Computed values

Task: estimate the LAK on r2SCAN geometries result for an O atom (bonded to 1 Ga and 3 Zn; 3.09 Å from the defect) at an O vacancy (charge 0; the missing O was bonded to 1 Ga and 3 Zn; nearest metals Zn at 1.5 Å, Ga at 2.2 Å, Zn at 2.4 Å, Zn at 2.6 Å and Ga at 3.1 Å) in a-In–Ga–Zn–O with cation ratio In:Ga:Zn = 1:3:6 (remark: such values missed their lab check; a learned potential made the glass; it may ionize in a larger cell).
Answer: ¹⁷O quadrupolar coupling constant C_Q 3.70 MHz

Q: What does HSE06 on r2SCAN geometries give for an O atom (bonded to 3 In and 1 Ga; to 2 In and 1 Ga without the defect; 3.65 Å from the defect) at an O vacancy (charge +2; the missing O was bonded to 3 In and 1 Ga; nearest metals In at 2.4 Å, In at 2.4 Å, Ga at 2.5 Å, In at 2.6 Å and Ga at 3.1 Å) in non-crystalline In-Ga oxide of metal composition In:Ga = 1:1 (remark: such values missed their lab check; a learned potential made the glass; includes a lasting rearrangement of the glass)?
A: The ¹⁷O quadrupolar coupling constant C_Q is -2.25 MHz.

Task: estimate the LAK on r2SCAN geometries result for an O atom (bonded to 3 In and 1 Zn; 2.43 Å from the defect) at an O vacancy holding two H (charge +2; as one H on metal and a hydroxyl; the missing O was bonded to 3 In; nearest metals In at 2.0 Å, In at 2.3 Å, In at 2.7 Å, Zn at 2.8 Å and In at 3.5 Å) in non-crystalline In-Zn oxide of metal composition In:Zn = 5:1 (remark: such values missed their lab check; a learned potential made the glass).
Answer: ¹⁷O quadrupolar coupling constant C_Q 2.52 MHz

Q: What does DFT (r2SCAN) give for an O atom (bonded to 3 In and 1 Ga at 2.04 to 2.34 Å) in non-crystalline In-Ga oxide of metal composition In:Ga = 2:1 (defect-free, melt-quenched sample 5) (remark: such values missed their lab check; a learned potential made the glass)?
A: The ¹⁷O quadrupolar coupling constant C_Q is 2.83 MHz and the η$_Q$ is 0.60.

Q: What does HSE06 on r2SCAN geometries give for an O atom (bonded to 1 In, 1 Ga and 1 Zn; 3.44 Å from the defect) at an O vacancy holding one H (charge +1; as H on metal; the missing O was bonded to 2 Ga; nearest metals Ga at 1.8 Å, Ga at 2.4 Å, Zn at 2.7 Å, Ga at 2.9 Å and Zn at 3.0 Å) in amorphous In-Ga-Zn oxide (In:Ga:Zn = 1:4:1) (remark: such values missed their lab check; a learned potential made the glass)?
A: The ¹⁷O quadrupolar coupling constant C_Q is 6.09 MHz.

Q: What does HSE06 on r2SCAN geometries give for an O atom (bonded to 3 Ga at 1.83 to 1.88 Å) in amorphous Ga-Zn oxide (Ga:Zn = 5:1) (defect-free, quenched sample 7) (remark: such values missed their lab check; a learned potential made the glass)?
A: The ¹⁷O quadrupolar coupling constant C_Q is 5.98 MHz.

Task: estimate the DFT (r2SCAN) result for an O atom (bonded to 2 In and 2 Zn at 1.97 to 2.48 Å) in a-In–Ga–Zn–O with cation ratio In:Ga:Zn = 1:1:4 (defect-free, melt-quenched sample 6) (remark: such values missed their lab check; a learned potential made the glass).
Answer: ¹⁷O quadrupolar coupling constant C_Q 1.80 MHz and η$_Q$ 0.51

Task: estimate the DFT (r2SCAN) result for an O atom (bonded to 3 In and 1 Zn; 3.14 Å from the defect) at interstitial H (charge +1; as a hydroxyl; nearest metals Zn at 2.4 Å, In at 2.6 Å, In at 2.8 Å, In at 2.8 Å and In at 3.4 Å) in non-crystalline In-Zn oxide of metal composition In:Zn = 2:1 (remark: such values missed their lab check; a learned potential made the glass; includes a lasting rearrangement of the glass; the sign means little, as η is near 1).
Answer: ¹⁷O quadrupolar coupling constant C_Q 3.42 MHz and η$_Q$ 0.91

Q: What does DFT (r2SCAN) give for an O atom (bonded to 3 Ga; 2.76 Å from the defect) at an O vacancy holding one H (charge -1; as H on metal; the missing O was bonded to 3 Ga; nearest metals Ga at 1.9 Å, Ga at 1.9 Å, Ga at 2.0 Å, Ga at 2.6 Å and Ga at 3.2 Å) in Ga$_2$O$_3$ (amorphous) (remark: such values missed their lab check; a learned potential made the glass; metals trap two of the electrons)?
A: The ¹⁷O quadrupolar coupling constant C_Q is 5.72 MHz and the η$_Q$ is 0.48.

Q: What does HSE06 on r2SCAN geometries give for an O atom (bonded to 2 In and 1 Ga at 1.85 to 2.09 Å) in amorphous In-Ga oxide (In:Ga = 3:1) (defect-free, quenched sample 7) (remark: such values missed their lab check; a learned potential made the glass)?
A: The ¹⁷O quadrupolar coupling constant C_Q is -3.93 MHz.

Task: estimate the DFT (r2SCAN) result for an O atom (bonded to 2 In and 2 Zn; to 3 In and 2 Zn without the defect; 2.60 Å from the defect) at an O vacancy (charge 0; the missing O was bonded to 1 In, 1 Ga and 1 Zn; nearest metals Zn at 1.6 Å, Ga at 1.6 Å, In at 2.2 Å, Ga at 3.2 Å and Ga at 3.7 Å) in a-In–Ga–Zn–O with cation ratio In:Ga:Zn = 3:2:1 (remark: such values missed their lab check; a learned potential made the glass).
Answer: ¹⁷O quadrupolar coupling constant C_Q 1.65 MHz and η$_Q$ 0.57

Q: What does HSE06 on r2SCAN geometries give for an O atom (bonded to 2 In, 1 Ga and 1 Zn at 1.84 to 2.29 Å) in amorphous In-Ga-Zn oxide (In:Ga:Zn = 2:1:3) (defect-free, quenched sample 5) (remark: such values missed their lab check; a learned potential made the glass)?
A: The ¹⁷O quadrupolar coupling constant C_Q is -2.37 MHz.